With PET-OMat-S (machine-learned potential), we obtain for LiNaRb2S2 [P-4m2, tetragonal] an elastic stiffness coefficient c44 of 10.46 GPa, a ν (Hill average) of 0.280, a longitudinal sound velocity vl (polycrystalline) of 3.741 km/s, a transverse acoustic velocity vT in polycrystalline form of 2.069 km/s and an elastic Debye temperature θD of 230.0 K. Calculations on Zn2Hg3SeTe4 [R3m, rhombohedral] with PET-OMAD-S (machine-learned potential) yield an elastic stiffness coefficient c44 of 13.61 GPa, a ν (Hill average) of 0.351, a longitudinal sound velocity vl (polycrystalline) of 3.001 km/s, a transverse acoustic velocity vT in polycrystalline form of 1.439 km/s and an elastic Debye temperature θD of 153.7 K. With MACE-MPA-0 (machine-learned potential), we obtain for AlGaCu2Zr2 [P-6m2, hexagonal] an elastic stiffness coefficient c44 of 64.21 GPa, a ν (Hill average) of 0.244, a longitudinal sound velocity vl (polycrystalline) of 5.376 km/s, a transverse acoustic velocity vT in polycrystalline form of 3.127 km/s and an elastic Debye temperature θD of 404.2 K. Calculations on Mn2GeSiAs4 [I-4, tetragonal] with SevenNet-l3i5 (machine-learned potential) (remark: not the ground state) yield an elastic stiffness coefficient c44 of 18.92 GPa, a maximum zone-centre vibrational frequency of the computational cell of 319.3 1/cm, a ν (Hill average) of 0.400, a longitudinal sound velocity vl (polycrystalline) of 4.357 km/s, a transverse acoustic velocity vT in polycrystalline form of 1.782 km/s and an elastic Debye temperature θD of 209.1 K. Calculations on RbBrF2 [P63/mmc, hexagonal] with DFT (LDA) yield an elastic stiffness coefficient c44 of -2.60 GPa. Calculations on InNaO2 [R-3m, rhombohedral] with PET-OMAD-S (machine-learned potential) yield an elastic stiffness coefficient c44 of 42.20 GPa, a ν (Hill average) of 0.247, a longitudinal sound velocity vl (polycrystalline) of 5.475 km/s, a transverse acoustic velocity vT in polycrystalline form of 3.174 km/s and an elastic Debye temperature θD of 452.2 K. Calculations on Zn3Be2S3Se2 [R3m, rhombohedral] with PET-OMat-S (machine-learned potential) yield an elastic stiffness coefficient c44 of 33.70 GPa, a ν (Hill average) of 0.270, a longitudinal sound velocity vl (polycrystalline) of 5.455 km/s, a transverse acoustic velocity vT in polycrystalline form of 3.064 km/s and an elastic Debye temperature θD of 379.6 K. Calculations on SrBa2SO6 [Fm-3m, cubic] with optB88-vdW yield an elastic stiffness coefficient c44 of 58.64 GPa, a ν (Hill average) of 0.264, a longitudinal sound velocity vl (polycrystalline) of 6.004 km/s, a transverse acoustic velocity vT in polycrystalline form of 3.399 km/s and an elastic Debye temperature θD of 466.4 K. With SevenNet-0 (machine-learned potential), we obtain for InY2CaS [P4/mmm, tetragonal] an elastic stiffness coefficient c44 of 10.53 GPa, a ν (Hill average) of 0.357, a longitudinal sound velocity vl (polycrystalline) of 4.825 km/s, a transverse acoustic velocity vT in polycrystalline form of 2.277 km/s and an elastic Debye temperature θD of 249.6 K. With SevenNet-l3i5 (machine-learned potential), we obtain for CdAl4Sb4Se [R3m] an elastic stiffness coefficient c44 of 14.30 GPa, a ν (Hill average) of 0.337, a longitudinal sound velocity vl (polycrystalline) of 3.900 km/s, a transverse acoustic velocity vT in polycrystalline form of 1.932 km/s and an elastic Debye temperature θD of 207.3 K. With PET-MAD-S 1.6 (machine-learned potential), we obtain for Al2In4N5P [P3m1, trigonal] an elastic stiffness coefficient c44 of 45.36 GPa, a ν (Hill average) of 0.321, a Vickers hardness predicted by an empirical model of 8.126 GPa, a longitudinal sound velocity vl (polycrystalline) of 6.064 km/s, a transverse acoustic velocity vT in polycrystalline form of 3.112 km/s and an elastic Debye temperature θD of 418.1 K. With DFT-HSE06, we obtain for HfCuZn2 [F-43m] an elastic stiffness coefficient c44 of 65.85 GPa, a ν (Hill average) of 0.331, a longitudinal sound velocity vl (polycrystalline) of 4.169 km/s, a transverse acoustic velocity vT in polycrystalline form of 2.096 km/s and an elastic Debye temperature θD of 281.5 K. Calculations on HgAg2Li3At6 [P31m, trigonal] with PET-MAD-S 1.6 (machine-learned potential) yield an elastic stiffness coefficient c44 of 2.24 GPa, a ν (Hill average) of 0.457, a longitudinal sound velocity vl (polycrystalline) of 1.833 km/s, a transverse acoustic velocity vT in polycrystalline form of 0.517 km/s and an elastic Debye temperature θD of 51.75 K. With PET-OMAD-S (machine-learned potential), we obtain for BAl6Sb6As [R3m, rhombohedral] an elastic stiffness coefficient c44 of 26.29 GPa, a ν (Hill average) of 0.274, a Vickers hardness predicted by an empirical model of 4.406 GPa, a longitudinal sound velocity vl (polycrystalline) of 4.631 km/s, a transverse acoustic velocity vT in polycrystalline form of 2.584 km/s and an elastic Debye temperature θD of 287.1 K. Calculations on Ga6In2Se7S [P3m1, trigonal] with PET-MAD-S 1.6+D3(BJ) (machine-learned potential) yield an elastic stiffness coefficient c44 of 9.88 GPa and a ν (Hill average) of 0.258. With MACE-MPA-0 (machine-learned potential), we obtain for AgSbAs2 [I-42d] an elastic stiffness coefficient c44 of 12.50 GPa, a ν (Hill average) of 0.402, a longitudinal sound velocity vl (polycrystalline) of 3.453 km/s, a transverse acoustic velocity vT in polycrystalline form of 1.397 km/s and an elastic Debye temperature θD of 155.3 K. With PET-OMAD-S (machine-learned potential), we obtain for SnAu2Sc [I4/mmm, tetragonal] (remark: doubtful) an elastic stiffness coefficient c44 of 39.76 GPa, a ν (Hill average) of 0.440, a longitudinal sound velocity vl (polycrystalline) of 3.186 km/s, a transverse acoustic velocity vT in polycrystalline form of 1.046 km/s and an elastic Debye temperature θD of 132.5 K. With PET-OMat-S (machine-learned potential), we obtain for Ru2MoTi3 [P4/mmm, tetragonal] an elastic stiffness coefficient c44 of 58.96 GPa, a ν (Hill average) of 0.334, a longitudinal sound velocity vl (polycrystalline) of 5.997 km/s, a transverse acoustic velocity vT in polycrystalline form of 2.995 km/s and an elastic Debye temperature θD of 405.5 K. Calculations on NaCs3Se [Pm-3m, cubic] with DFT-PBEsol yield an elastic stiffness coefficient c44 of 2.03 GPa, a ν (Hill average) of 0.281, a longitudinal sound velocity vl (polycrystalline) of 2.258 km/s, a transverse acoustic velocity vT in polycrystalline form of 1.246 km/s and an elastic Debye temperature θD of 101.7 K. Calculations on BaPt2As2 [I4/mmm] with PET-OMAD-S (machine-learned potential) yield an elastic stiffness coefficient c44 of 34.70 GPa, a ν (Hill average) of 0.326, a longitudinal sound velocity vl (polycrystalline) of 3.510 km/s, a transverse acoustic velocity vT in polycrystalline form of 1.783 km/s and an elastic Debye temperature θD of 214.9 K. Calculations on ordered ZrW0.5Mo1.5 [R-3m, rhombohedral] with EAM (force field) yield an elastic stiffness coefficient c44 of 94.20 GPa, a ν (Hill average) of 0.317, a longitudinal sound velocity vl (polycrystalline) of 5.876 km/s, a transverse acoustic velocity vT in polycrystalline form of 3.041 km/s and an elastic Debye temperature θD of 384.9 K. With PET-OMat-S (machine-learned potential), we obtain for TiNbSi [P-62m, hexagonal] an elastic stiffness coefficient c44 of 105.4 GPa, a ν (Hill average) of 0.266, a longitudinal sound velocity vl (polycrystalline) of 6.975 km/s, a transverse acoustic velocity vT in polycrystalline form of 3.937 km/s and an elastic Debye temperature θD of 517.5 K. With MACE-MPA-0 (machine-learned potential), we obtain for ZnLiY4 [P4/mmm, tetragonal] an elastic stiffness coefficient c44 of 28.31 GPa, a ν (Hill average) of 0.244, a longitudinal sound velocity vl (polycrystalline) of 3.824 km/s, a transverse acoustic velocity vT in polycrystalline form of 2.226 km/s and an elastic Debye temperature θD of 245.3 K. With GAM, we obtain for Zn2Rb2AsSb [P-6m2, hexagonal] an elastic stiffness coefficient c44 of 9.76 GPa, a ν (Hill average) of 0.227, a longitudinal sound velocity vl (polycrystalline) of 3.225 km/s, a transverse acoustic velocity vT in polycrystalline form of 1.917 km/s and an elastic Debye temperature θD of 194.7 K. Calculations on NiFeNbSi2 [I-4m2, tetragonal] with MACE-MPA-0 (machine-learned potential) yield an elastic stiffness coefficient c44 of 94.13 GPa, a ν (Hill average) of 0.317, a longitudinal sound velocity vl (polycrystalline) of 6.911 km/s, a transverse acoustic velocity vT in polycrystalline form of 3.579 km/s and an elastic Debye temperature θD of 508.8 K. With PET-OMat-S (machine-learned potential), we obtain for VTi2C2 [R-3m, rhombohedral] an elastic stiffness coefficient c44 of 71.11 GPa, a ν (Hill average) of 0.272, a longitudinal sound velocity vl (polycrystalline) of 8.104 km/s, a transverse acoustic velocity vT in polycrystalline form of 4.533 km/s and an elastic Debye temperature θD of 665.9 K. Calculations on SnZnAg2Te4 [I-42m, tetragonal] with PET-OMat-S (machine-learned potential) yield an elastic stiffness coefficient c44 of 19.67 GPa, a ν (Hill average) of 0.336, a longitudinal sound velocity vl (polycrystalline) of 3.133 km/s, a transverse acoustic velocity vT in polycrystalline form of 1.556 km/s and an elastic Debye temperature θD of 161.9 K. Calculations on MoW2Ta2 [I4mm, tetragonal] with EAM (force field) yield an elastic stiffness coefficient c44 of 117.5 GPa, a ν (Hill average) of 0.309, a longitudinal sound velocity vl (polycrystalline) of 4.832 km/s, a transverse acoustic velocity vT in polycrystalline form of 2.542 km/s and an elastic Debye temperature θD of 331.9 K. With PET-OMat-S (machine-learned potential), we obtain for Ga2ScLa [P4/mmm, tetragonal] an elastic stiffness coefficient c44 of 49.79 GPa and a ν (Hill average) of 0.340. Calculations on ordered HgS0.75Se0.25 [P3m1, trigonal] with DFT-PBEsol yield an elastic stiffness coefficient c44 of 12.82 GPa, a ν (Hill average) of 0.378, a longitudinal sound velocity vl (polycrystalline) of 3.178 km/s, a transverse acoustic velocity vT in polycrystalline form of 1.410 km/s and an elastic Debye temperature θD of 159.1 K. Calculations on AlCuRhHf [F-43m, cubic] with HISS yield an elastic stiffness coefficient c44 of 54.14 GPa, a ν (Hill average) of 0.383, a longitudinal sound velocity vl (polycrystalline) of 4.775 km/s, a transverse acoustic velocity vT in polycrystalline form of 2.082 km/s and an elastic Debye temperature θD of 282.9 K. With PET-MAD-S 1.6 (machine-learned potential), we obtain for W8Hg [I4/mmm] an elastic stiffness coefficient c44 of 123.2 GPa and a ν (Hill average) of 0.323.